Compound & Space group & Theory & Remark & Result \\
\hline
TiSi3C4 & Amm2 & MACE-MPA-0 (machine-learned potential) & without LO-TO splitting & top zone-centre optical mode 681 cm⁻¹ \\
RhCo2Fe9 & P4/mmm & DFT (PBEsol) & - & formation energy from the elements 0.09 eV per atom \\